Computed values

- NbLi$_2$F$_6$ (#12): DFT (PBEsol) (remark: doubtful: the average over energy may be far from the value at the Fermi level itself, and can even change the other way) near-Fermi-level density of states (DOS, window half-width ≈ 0.4 eV) 0.880 states/eV per atom
- ZrSe2I2, As substituting for Se (site 1 of 2) in a sheet, 1 in 12: DFT (PBEsol) (remark: doubtful) theoretical maximum gap around the Fermi energy 0.504 eV
- Pd3Se (Cmcm): DFT (r2SCAN) cell volume per atom 16.7 Å^3/atom
- Na4BeAlSi4O12Cl (I-4): DFT (r2SCAN) theoretical maximum gap around the Fermi energy 5.344 eV, theoretical energy separation between the highest filled and lowest empty states 5.344 eV
- Ni$_2$Cu$_3$Ag$_4$ (#12): DFT (PBEsol) near-Fermi-level density of states (DOS, window half-width ≈ 0.4 eV) 0.592 states/eV per atom, alloy formation enthalpy from the C2/m parent compounds Ag$_4$Cu$_5$ and Ag$_4$Ni$_5$ 8.396 meV/atom
- PtTi$_3$O (#140), neutral vacant oxygen site, 40 atoms per supercell: DFT (r2SCAN) avg. 1NN radial relaxation around the defect (+ outward, − inward) -0.050 Å, displacement d$_{max}$ of the most displaced host atom 0.070 Å
- TaNb2VN4 (P-6m2): DFT (r2SCAN) (remark: doubtful: the average over energy may be far from the value at the Fermi level itself, and can even change the other way) near-Fermi-level density of states (DOS, window half-width ≈ 0.4 eV) 0.140 states/eV per atom
- FrGaS2 (C2/c), (001) surface, 8.2 Å film: hybrid DFT (HSE06) surface energy γ 0.38 J/m2
- MoNb$_2$Ti (#225), (110) facet, t$_{film}$ = 11.3 Å: hybrid DFT (HSE06) (remark: doubtful) near-Fermi-level density of states (DOS, window half-width ≈ 0.2 eV) 1.107 states/eV per atom
- IrBa (#194), (11-20) facet, t$_{film}$ = 10.9 Å: DFT (r2SCAN) electron work function 2.25 eV
- Ba$_3$SSe$_2$ (#164), neutral vacant selenium site, 24-atom supercell, referenced to the pure elements: DFT (PBEsol) formation energy 4.33 eV
- InGa2Al5P8 (Pm), B substituting for Al (site 3 of 5), 1 in 10: DD-PBE0 theoretical maximum gap around the Fermi energy 1.967 eV, theoretical energy separation between the highest filled and lowest empty states 1.967 eV
- NiMn$_2$Cr (#225): DFT (PBEsol) (remark: doubtful) lattice parameter along the a axis 5.646 Å
- kesterite-type copper zinc germanium sulfide, chromium on the germanium site, substituted fraction x = 1/4: vdW-DF2 total magnetic moment per cell 2.001 μB, max. atomic spin moment m$_s$ 2.010 μB
- FrLuS2 (P63/mmc), (11-20) surface, 6.0 Å film: HSE12 (remark: doubtful: it includes the strain energy of another functional's geometry) surface energy γ 0.56 J/m2
- Ge2As2Te5 (P-3m1), Ir substituting for Ge, 1 in 8: optB86b-vdW (remark: doubtful: it includes the strain energy of another functional's geometry) substitutional energy 0.66 eV
- L12 Pd$_3$Ti, cadmium on the palladium site, substituted fraction x = 1/24: HSEsol near-Fermi-level density of states (DOS, window half-width ≈ 0.4 eV) 0.759 states/eV per atom
- D019 SnNi$_3$: optB88-vdW near-Fermi-level density of states (DOS, window half-width ≈ 0.4 eV) 0.916 states/eV per atom
- Pd$_3$RuSc$_4$ (#123), (110) facet, t$_{film}$ = 6.8 Å: SevenNet-0 (machine-learned potential) surface energy γ 1.10 J/m2
- Cu$_4$Pd$_4$Pt (#139), (001) facet, t$_{film}$ = 5.6 Å: DFT (r2SCAN) mean distance to the closest neighbouring atom 2.567 Å, vertical distance between the film's topmost and bottommost nuclei 3.834 Å, minimum nearest-neighbour distance 2.521 Å
- La$_8$As$_3$PSe$_4$ (#5): PET-OMAD-S (machine-learned potential) formation energy from the elements -1.71 eV atom⁻¹
- AgLiCs$_2$BrCl$_3$ (#25): DFT (r2SCAN) orientationally averaged effective hole mass (harmonic average) 1.430 m_0, optical transition energy (median) 9.903 eV
- Sn$_4$GeS$_4$Se$_6$ (#156), indium on the tin site (site 2 of 4), substituted fraction x = 1/12: HSE06+D3(BJ) (remark: doubtful: it includes the strain energy of another functional's geometry) substitutional energy 0.66 eV
- NiFeY$_2$Ge$_4$ (#38), (010) facet, t$_{film}$ = 10.2 Å: DFT (PBEsol) (remark: doubtful: the cells may differ in a second way, such as a distortion that only some of them made, so their differences needn't come from the stated change) surface energy γ 1.38 J/m2